First-principles data

r2SCAN with HSE06's shift run on amorphous Ge22Te58Se20 (remark: a learned potential made the glass; this method failed a lab check: Tauc gap, between like materials) finished: computed Tauc bandgap Eg = 0.838 eV
r2SCAN with HSE06's shift run on amorphous AlLaOxNy (Al:La = 54:46, O:N = 80:20) (remark: a learned potential made the glass) finished: computed Tauc bandgap Eg = 3.970 eV, index of refraction (n) for 633 nm light = 2.003
r2SCAN with HSE06's shift run on amorphous As41Ge28Te24Se7 (remark: a learned potential made the glass; this method failed a lab check: Tauc gap, between like materials) finished: computed Tauc bandgap Eg = 0.568 eV
r2SCAN with HSE06's shift run on amorphous Hf62Ta28Bi10 oxide (remark: a learned potential made the glass) finished: computed Tauc bandgap Eg = 4.629 eV, index of refraction (n) for 633 nm light = 2.122
r2SCAN with HSE06's shift run on amorphous Si0.56B0.33Ti0.11O1.835 (remark: a learned potential made the glass) finished: computed Tauc bandgap Eg = 5.360 eV, index of refraction (n) for 633 nm light = 1.527
r2SCAN with HSE06's shift run on amorphous Al0.87Y0.08Hf0.05O1.525 (remark: a learned potential made the glass) finished: computed Tauc bandgap Eg = 5.824 eV, index of refraction (n) for 633 nm light = 1.720
r2SCAN with HSE06's shift run on melt-quenched amorphous Si-Li-Ti-O (cation ratio Si:Li:Ti = 90:5:5) (remark: a learned potential made the glass) finished: computed Tauc bandgap Eg = 4.813 eV, index of refraction (n) for 633 nm light = 1.503
r2SCAN with HSE06's shift run on amorphous Sb37Se8Te55 (remark: a learned potential made the glass; this method failed a lab check: Tauc gap, between like materials) finished: computed Tauc bandgap Eg = 0.709 eV
r2SCAN with HSE06's shift run on amorphous Hf69Sr23Zr8 oxynitride with 23% N (remark: a learned potential made the glass) finished: computed Tauc bandgap Eg = 3.933 eV, index of refraction (n) for 633 nm light = 2.164
r2SCAN with HSE06's shift run on amorphous Sb58Se29Te13 (remark: a learned potential made the glass; this method failed a lab check: Tauc gap, between like materials) finished: computed Tauc bandgap Eg = 0.556 eV
r2SCAN with HSE06's shift run on amorphous Al0.55Hf0.4Sr0.05O1.675 (remark: a learned potential made the glass) finished: computed Tauc bandgap Eg = 5.673 eV, index of refraction (n) for 633 nm light = 1.869
r2SCAN with HSE06's shift run on amorphous Ge28Se62Si10 (remark: a learned potential made the glass; this method failed a lab check: Tauc gap, between like materials) finished: computed Tauc bandgap Eg = 1.572 eV
r2SCAN with HSE06's shift run on amorphous Si0.74Zr0.21B0.05O1.975 (remark: a learned potential made the glass) finished: computed Tauc bandgap Eg = 6.097 eV, index of refraction (n) for 633 nm light = 1.612
r2SCAN with HSE06's shift run on amorphous Ge9Sb39Se52 (remark: a learned potential made the glass; this method failed a lab check: Tauc gap, between like materials) finished: computed Tauc bandgap Eg = 1.006 eV
r2SCAN with HSE06's shift run on amorphous Sb57Te43 (remark: a learned potential made the glass; this method failed a lab check: Tauc gap, between like materials) finished: computed Tauc bandgap Eg = 0.371 eV
r2SCAN with HSE06's shift run on amorphous Sn0.65Zn0.22W0.13O1.91 (remark: a learned potential made the glass) finished: computed Tauc bandgap Eg = 2.997 eV, index of refraction (n) for 633 nm light = 2.070
r2SCAN with HSE06's shift run on amorphous SiAlOxNy (Si:Al = 63:37, O:N = 65:35) (remark: a learned potential made the glass) finished: computed Tauc bandgap Eg = 5.413 eV, index of refraction (n) for 633 nm light = 1.732
r2SCAN with HSE06's shift run on amorphous Si0.71Ba0.29O1.71 (remark: a learned potential made the glass) finished: computed Tauc bandgap Eg = 6.213 eV, index of refraction (n) for 633 nm light = 1.600
r2SCAN with HSE06's shift run on amorphous Ge24Se19Te57 (remark: a learned potential made the glass; this method failed a lab check: Tauc gap, between like materials) finished: computed Tauc bandgap Eg = 0.830 eV
r2SCAN with HSE06's shift run on amorphous Zr38Ta36Si26 oxide (remark: a learned potential made the glass) finished: computed Tauc bandgap Eg = 5.081 eV, index of refraction (n) for 633 nm light = 1.939
r2SCAN with HSE06's shift run on amorphous AlSiOxNy (Al:Si = 50:50, O:N = 91:9) (remark: a learned potential made the glass) finished: computed Tauc bandgap Eg = 5.954 eV, index of refraction (n) for 633 nm light = 1.631
r2SCAN with HSE06's shift run on amorphous Si13Te87 (remark: a learned potential made the glass; this method failed a lab check: Tauc gap, between like materials) finished: computed Tauc bandgap Eg = 0.679 eV
r2SCAN with HSE06's shift run on amorphous Ge39Se40Te21 (remark: a learned potential made the glass; this method failed a lab check: Tauc gap, between like materials) finished: computed Tauc bandgap Eg = 0.893 eV
r2SCAN with HSE06's shift run on amorphous Sn0.79In0.21O1.9 (remark: a learned potential made the glass) finished: computed Tauc bandgap Eg = 2.129 eV, index of refraction (n) for 633 nm light = 2.102
r2SCAN with HSE06's shift run on amorphous Ge36Se25Te39 (remark: a learned potential made the glass; this method failed a lab check: Tauc gap, between like materials) finished: computed Tauc bandgap Eg = 0.707 eV
r2SCAN with HSE06's shift run on amorphous S58Se21Si21 (remark: a learned potential made the glass; this method failed a lab check: Tauc gap, between like materials) finished: computed Tauc bandgap Eg = 2.315 eV
r2SCAN with HSE06's shift run on amorphous Si0.5K0.28Zn0.22O1.36 (remark: a learned potential made the glass) finished: computed Tauc bandgap Eg = 4.583 eV, index of refraction (n) for 633 nm light = 1.530
r2SCAN with HSE06's shift run on amorphous Sn0.67Ga0.27Zn0.06O1.805 (remark: a learned potential made the glass) finished: computed Tauc bandgap Eg = 2.361 eV, index of refraction (n) for 633 nm light = 2.053
r2SCAN with HSE06's shift run on amorphous Nb0.62Ti0.23Zr0.15O2.31 (remark: a learned potential made the glass) finished: computed Tauc bandgap Eg = 4.135 eV, index of refraction (n) for 633 nm light = 2.225
r2SCAN with HSE06's shift run on amorphous Al0.32Y0.3Hf0.29Sc0.09O1.645 (remark: a learned potential made the glass) finished: computed Tauc bandgap Eg = 5.688 eV, index of refraction (n) for 633 nm light = 1.941
r2SCAN with HSE06's shift run on amorphous As32Ge22Se30Te16 (remark: a learned potential made the glass; this method failed a lab check: Tauc gap, between like materials) finished: computed Tauc bandgap Eg = 1.102 eV
r2SCAN with HSE06's shift run on amorphous Hf0.58Lu0.34Al0.08O1.79 (remark: a learned potential made the glass) finished: computed Tauc bandgap Eg = 5.514 eV, index of refraction (n) for 633 nm light = 2.027